We ran DFT-r2SCAN on Mg4 Si4 Sr3 in Immm, #71 and found that its Bader volume averaged over Sr sites is 19.9 Å^3, its Bader volume averaged over Mg sites is 7.8 Å^3 and its Bader volume averaged over Si sites is 42.6 Å^3.
When Ba3SrMg8 in P3m1 is calculated with DFT-r2SCAN, the Bader volume averaged over Ba sites is 34.1 Å^3, the Bader volume averaged over Sr sites is 25.5 Å^3 and the Bader volume averaged over Mg sites is 34.0 Å^3.
When Y11Nb3O24 in P1 is calculated with DFT-r2SCAN, the Bader volume averaged over Y sites is 12.4 Å^3, the Bader volume averaged over Nb sites is 9.4 Å^3 and the Bader volume averaged over O sites is 14.3 Å^3.
We ran r2SCAN+rVV10 on Br5 Hg1 Li1 Rb2 in Cmc2$_{1}$, #36 and found that its Bader volume averaged over Rb sites is 27.9 Å^3, its Bader volume averaged over Li sites is 3.9 Å^3, its Bader volume averaged over Hg sites is 21.9 Å^3 and its Bader volume averaged over Br sites is 40.8 Å^3.
We ran DFT-r2SCAN on Li3 Pu2 S6 Zr1 in C2/m, #12 and found that its Bader volume averaged over Li sites is 3.9 Å^3, its Bader volume averaged over Pu sites is 20.3 Å^3, its Bader volume averaged over Zr sites is 13.2 Å^3 and its Bader volume averaged over S sites is 29.9 Å^3.
When F5 K2 Mo1 in C2/c, #15 is calculated with r2SCAN+U, the Bader volume averaged over K sites is 19.7 Å^3, the Bader volume averaged over Mo sites is 13.3 Å^3 and the Bader volume averaged over F sites is 16.5 Å^3.
When Ni3Cu4Zn2 in C2/m is calculated with DFT-r2SCAN, the Bader volume averaged over Ni sites is 11.6 Å^3, the Bader volume averaged over Cu sites is 11.4 Å^3 and the Bader volume averaged over Zn sites is 11.1 Å^3.
When Ba3Zr2S7 in P42/mnm is calculated with r2SCAN+rVV10, the Bader volume averaged over Ba sites is 27.4 Å^3, the Bader volume averaged over Zr sites is 12.1 Å^3 and the Bader volume averaged over S sites is 30.4 Å^3.
We ran DFT-r2SCAN on Cu4 Fe1 Ge2 S8 Zn1 in Amm2, #38 and found that its Bader volume averaged over Cu sites is 13.5 Å^3, its Bader volume averaged over Zn sites is 13.1 Å^3, its Bader volume averaged over Fe sites is 13.1 Å^3, its Bader volume averaged over Ge sites is 13.5 Å^3 and its Bader volume averaged over S sites is 23.5 Å^3.
We ran r2SCAN+rVV10 on BiSe2 in C2/m and found that its Bader volume averaged over Bi sites is 24.9 Å^3 and its Bader volume averaged over Se sites is 29.3 Å^3.
We ran DFT-r2SCAN on Ca1 F1 Sb1 Zn1 in P4/nmm, #129 and found that its Bader volume averaged over Ca sites is 13.4 Å^3, its Bader volume averaged over Zn sites is 15.6 Å^3, its Bader volume averaged over Sb sites is 36.6 Å^3 and its Bader volume averaged over F sites is 14.1 Å^3.
We ran DFT-r2SCAN on Ti2Rh5Si in Pbam and found that its Bader volume averaged over Ti sites is 8.8 Å^3, its Bader volume averaged over Rh sites is 16.2 Å^3 and its Bader volume averaged over Si sites is 10.7 Å^3.
We ran r2SCAN+U on Br4 K2 Np1 O2 in C2/m, #12 and found that its Bader volume averaged over K sites is 23.1 Å^3, its Bader volume averaged over Np sites is 16.7 Å^3, its Bader volume averaged over O sites is 19.4 Å^3 and its Bader volume averaged over Br sites is 40.7 Å^3.
When K2 O1 Se3 U1 in Immm, #71 is calculated with r2SCAN+rVV10, the Bader volume averaged over K sites is 21.8 Å^3, the Bader volume averaged over U sites is 17.3 Å^3, the Bader volume averaged over O sites is 15.2 Å^3 and the Bader volume averaged over Se sites is 39.3 Å^3.
When B1 Fe1 V1 in Pmma, #51 is calculated with DFT-r2SCAN, the Bader volume averaged over V sites is 8.6 Å^3, the Bader volume averaged over Fe sites is 10.9 Å^3 and the Bader volume averaged over B sites is 8.9 Å^3.
When C$_{16}$H$_{14}$ClNO in P2$_{1}$, #4 is calculated with r2SCAN+rVV10, the Bader volume averaged over C sites is 10.0 Å^3, the Bader volume averaged over H sites is 6.4 Å^3, the Bader volume averaged over O sites is 13.2 Å^3, the Bader volume averaged over N sites is 11.2 Å^3 and the Bader volume averaged over Cl sites is 29.4 Å^3.
When Al1 Te2 Ti5 in I4/mcm, #140 is calculated with DFT-r2SCAN, the Bader volume averaged over Ti sites is 13.0 Å^3, the Bader volume averaged over Al sites is 20.3 Å^3 and the Bader volume averaged over Te sites is 28.2 Å^3.
We ran DFT-r2SCAN on Al1 Ba3 In3 in C2/m, #12 and found that its Bader volume averaged over Ba sites is 33.2 Å^3, its Bader volume averaged over In sites is 43.9 Å^3 and its Bader volume averaged over Al sites is 26.3 Å^3.
We ran DFT-r2SCAN on Be13 Nd1 in Fm$\bar{3}$c, #226 and found that its Bader volume averaged over Nd sites is 18.3 Å^3 and its Bader volume averaged over Be sites is 9.1 Å^3.
When In4 Pd3 Pt2 in C2/m, #12 is calculated with DFT-r2SCAN, the Bader volume averaged over Pd sites is 17.6 Å^3, the Bader volume averaged over Pt sites is 20.9 Å^3 and the Bader volume averaged over In sites is 15.3 Å^3.
We ran DFT-r2SCAN on Ca1 Pt8 Sc3 in R3m, #160 and found that its Bader volume averaged over Ca sites is 12.3 Å^3, its Bader volume averaged over Sc sites is 11.5 Å^3 and its Bader volume averaged over Pt sites is 20.7 Å^3.
We ran DFT-r2SCAN on Au2 Ga4 Mg3 in C2/m, #12 and found that its Bader volume averaged over Mg sites is 6.5 Å^3, its Bader volume averaged over Au sites is 31.2 Å^3 and its Bader volume averaged over Ga sites is 20.9 Å^3.
We ran DFT-r2SCAN on Au14 Mn1 Sb1 in Amm2, #38 and found that its Bader volume averaged over Mn sites is 11.6 Å^3, its Bader volume averaged over Au sites is 18.2 Å^3 and its Bader volume averaged over Sb sites is 19.0 Å^3.
We ran DFT-r2SCAN on Ge1 Ni2 Zn1 in Fm$\bar{3}$m, #225 and found that its Bader volume averaged over Ni sites is 11.4 Å^3, its Bader volume averaged over Zn sites is 10.5 Å^3 and its Bader volume averaged over Ge sites is 13.8 Å^3.